Simulation summary

With PBEsol on HSE06 geometries, we obtain for a complex of N in an interstitial position and N in an interstitial position in 4H-silicon carbide (4H polytype, charge -1, spin 1/2, about C1 symmetry, nucleus: Si with 4 C at 1.90 to 1.99 Å and 1 N at 1.97 Å, 1.97 Å from the atom with the most spin) (remark: this charge is never the stable one; the isotropic part lacks core polarization) an isotropic ²⁹Si hyperfine coupling a of 8.60 MHz and an axial ²⁹Si hyperfine coupling b (A∥ = a + 2b) of -1.98 MHz.
Calculations on gaseous In(OH) (name: hydroxoindium) with B2GP-PLYP-D3(BJ)//ωB97X-D3(BJ) (remark: not checked against measurements; more diffuse functions might bind the anion more) yield an adiabatic electron affinity of 0.03 eV and an anion vertical detachment energy of 0.09 eV.
With HSE, we obtain for a Cu atom occupying a Si lattice site in sinoite (disilicon dinitride oxide) (charge -2, spin 1/2, about C1 symmetry, nucleus: Cu with 1 O at 1.85 Å and 3 N at 1.89 to 2.02 Å, part of the defect and with the most spin) (remark: transition-metal guests' couplings missed their lab check; the orbital term is left out, and may be large) an axial ⁶³Cu hyperfine coupling b (A∥ = a + 2b) of 241 MHz.
With r2SCAN+rVV10, we obtain for an isolated slab with 2 metal-atom layers built from bulk ferroelectric Pca21 HfO<sub>2</sub> in the (111) orientation (polar axis ∥ c, adsorbate-free) (remark: the same calculation in HSE06 missed its lab check; the k-mesh can miss a band edge) an ionisation energy (from the bulk band edge, polarization's positive face) of 6.92 eV and an ionisation energy (from the bulk band edge, polarization's negative face) of 7.74 eV.
With rev-vdW-DF2, we obtain for SiHOC(CH<sub>3</sub>)(CHC(CH<sub>3</sub>)(O))/Cu(111) a net Bader charge on the adsorbate of 0.03 e, a work function change on adsorption (one adsorbate per 0.9 nm²) of -1.05 eV and a highest harmonic wavenumber of the adsorbate of 3091 cm-1.
Calculations on the P21/c monoclinic phase of HfO<sub>2</sub> with Ca dopants on 3.12% of cation sites and Nb co-dopants on 6.25% (fully relaxed, single Hf<sub>29</sub>Nb<sub>2</sub>CaO<sub>64</sub> SQS) with r2SCAN+rVV10 yield a mean static permittivity (at fixed strain) of 18.2, a lowest principal static permittivity (at fixed strain) of 14.7, a middle principal static permittivity (at fixed strain) of 19.2 and a highest principal static permittivity (at fixed strain) of 20.9.
Calculations on H<sub>2</sub>O* + F* → HF* + OH* on Ru(0001) with harmonic transition-state theory on r2SCAN+rVV10//rev-vdW-DF2 (remark: the same calculation in rev-vdW-DF2 missed its lab check on barriers) yield a log10 of the backward rate constant in s⁻¹ (300 °C, per site at unit coverages) of 12.5.
With ωB97M-V/SMD//B3LYP-D4, we obtain for the breaking of the Ga-O bond in [Ga(OH)<sub>3</sub>-OSi(OH)<sub>3</sub>]⁻ (a model cluster for gallium silicate) by H<sub>3</sub>PO<sub>4</sub> in aqueous solution (microsolvated by 3 extra waters, 1 mol/L etchant, metal binds the entering ligand first) (remark: this method missed its lab check; includes the metal's uptake of water; the metal may hold too few waters; forms with a further bridge, which can be much lower, were left out) a Gibbs energy of the reactant complex relative to the separated reactants (25 °C) of -20.8 kJ/mol, a Gibbs energy of the first transition state relative to the separated reactants (Ga-O forms, 25 °C) of 2.6 kJ/mol, a Gibbs energy of the first intermediate relative to the separated reactants (with the bond whole and a new group other than water on the metal, 25 °C) of -39.1 kJ/mol, a Gibbs energy of the second transition state relative to the separated reactants (H transfer, 25 °C) of -8.0 kJ/mol, a Gibbs energy of the second intermediate relative to the separated reactants (with the bond whole and a new group other than water on the metal, 25 °C) of -13.1 kJ/mol and a Gibbs energy of the product complex relative to the separated reactants (25 °C) of -24.1 kJ/mol.
Calculations on an O atom (bonded to S, and to Ti of the surface) of intact adsorbed MeSO3H on pristine TiN(100) (coverage 0.86 × 10¹⁴ cm⁻²) with r2SCAN on r2SCAN+rVV10 geometries (remark: at best metastable, as a reacted form is lower) yield a Bader charge of O (ground state) of -1.34 e, a Bader charge of O (with the core hole, counting its charge) of -0.81 e and an adsorbate's gain of Bader electrons with the core hole (which overstates the charge transfer) of 0.65.
Calculations on cyclo[CH2CH2CH2CH2CH2CH2] adsorbed on Mo(110) with detailed balance with unit sticking on rev-vdW-DF2 (remark: this method missed its lab check on binding energies) yield a log10 of the desorption rate constant in s⁻¹ (200 °C) of 8.5, a log10 of the desorption rate constant in s⁻¹ (300 °C) of 9.6 and a log10 of the desorption rate constant in s⁻¹ (400 °C) of 10.4.
Calculations on the isolated neutral Sc–Pb diatomic system (lowest-energy state found, separate α and β spatial orbitals) with scalar-relativistic CCSD(T) (remark: unlike r2SCAN's) yield a net number of unpaired spins (0.45 Å apart) of 1, a net number of unpaired spins (2.4 Å apart) of 3 and a net number of unpaired spins (2.6 Å apart) of 3.
With ωB97M-V without VV10//ωB97X-D3(BJ), we obtain for gaseous BCl(PH3) (name: chloro(phosphine)boron) (remark: not checked against measurements; a ground state's spin is unsure) a mean static electronic polarizability of 10.2 Å³.